Computed values

formula  symmetry  system  theory  result
AlGeTe  #164  -  HSE  computed VBM–CBM gap 1.32 eV
Ba₂Zn₂As₂O  #115  -  r2SCAN+rVV10  density 5.84 g/cm³; E_compound − E_competing phases 56 meV per atom; cohesive energy 3.77 eV per atom
cesium hafnium nitride (Cs₃Hf₁₂N₁₆)  #155  -  r2SCAN+rVV10  heat of formation -1.74 eV per atom
InGaAs2  Pna21  -  G₀W₀@r2SCAN (with r2SCAN's spin-orbit coupling added)  computed smallest direct gap from G0W0 with spin-orbit coupling 0.66 eV; computed difference between the direct and fundamental band gaps (G0W0+SOC) 0.00 eV
Fe2MnSi  Fm-3m  (110) surface, slab: large  learned potential, on a structure that it relaxed and DFT didn't  MLIP adsorption energy of N (MLIP-relaxed structure, no DFT relaxation) -1.08 eV; MLIP adsorption energy of O (MLIP-relaxed structure, no DFT relaxation) -1.11 eV; E_ads(N) − E_ads(O) from an MLIP (MLIP-relaxed structure, no DFT relaxation) 0.03 eV
thallium tantalum selenide (TlTa₆Se₈)  #174  (415̄0)-oriented surface  r²SCAN  surface energy σ 0.77 J m-2
Sc3InS6  R3  -  r²SCAN  density 3.42 g/cm³; E_compound − E_competing phases 45 meV per atom; cohesive energy 5.02 eV per atom
Ba3V4O13  C2/c  (100) surface  the study of adsorption in HSE06+D4 (starting from r2SCAN's structures)  OH adsorption energy (HSE06+D4) 2.38 eV